Computed values

## AlTlBr4 [P2/c]
r2SCAN+rVV10 results
energy separation ΔE to the next valence band: 0.00 eV

## NaCa2ScTe4 [P2/m]
r2SCAN+rVV10 results
energy separation ΔE to the next valence band: 0.01 eV

## ordered RbSe0.5S0.5 [Cmcm]
r2SCAN+rVV10 results
energy separation ΔE to the next valence band: 0.13 eV

## Hg3Ac2O6 [C2/m]
r²SCAN results
energy separation ΔE to the next valence band: 0.02 eV

## Zr7Cu4S16 [R3m]
r²SCAN results
energy separation ΔE to the next valence band: 0.00 eV

## La3CuSiS7 [P63]
r²SCAN results
energy separation ΔE to the next valence band: 0.00 eV

## lithium tetramolybdate (Li2Mo4O13) [P-1]
r²SCAN results
energy separation ΔE to the next valence band: 0.03 eV

## LaLu3S6 [P21/m]
r²SCAN results
energy separation ΔE to the next valence band: 0.34 eV

## C13H19BO3 [P-1]
r2SCAN+rVV10 results
energy separation ΔE to the next valence band: 0.00 eV

## Ag2BaSiSe2S2 [C2]
r2SCAN+rVV10 results
energy separation ΔE to the next valence band: 1.41 eV

## La2SbS5Br [Pnma]
r²SCAN results
energy separation ΔE to the next valence band: 0.00 eV

## orthorhombic MgCsH3
r²SCAN results
energy separation ΔE to the next valence band: 0.09 eV

## KB5O9H2 [P2_1/c]
r²SCAN results
energy separation ΔE to the next valence band: 0.00 eV

## TiAg2Na2S4 [I-42m]
r2SCAN+rVV10 results
energy separation ΔE to the next valence band: 0.45 eV

## tribasic sodium phosphate (Na3PO4) [Pmn2_1]
r²SCAN results
energy separation ΔE to the next valence band: 0.00 eV

## AcAgSe2O6 [R-3]
r²SCAN results
energy separation ΔE to the next valence band: 0.00 eV

## LaY3O6 [C2]
r²SCAN results
energy separation ΔE to the next valence band: 0.03 eV

## CaB2C6 [Fmm2]
r²SCAN results
energy separation ΔE to the next valence band: 2.41 eV

## MgGeTe2 [R-3m]
r2SCAN+rVV10 results
energy separation ΔE to the next valence band: 0.87 eV

## Bi2Sr3Na3P [P-62m]
r2SCAN+rVV10 results
energy separation ΔE to the next valence band: 0.27 eV

## Ti2InKO6 [C2/c]
r²SCAN results
energy separation ΔE to the next valence band: 0.00 eV

## ordered Sr0.5Ca0.5MgF4 [I-4]
r²SCAN results
energy separation ΔE to the next valence band: 0.00 eV

## Cu2P7 [C2/m]
r²SCAN results
energy separation ΔE to the next valence band: 0.16 eV

## CdKCsBr4 [P2_1/m]
r2SCAN+rVV10 results
energy separation ΔE to the next valence band: 0.00 eV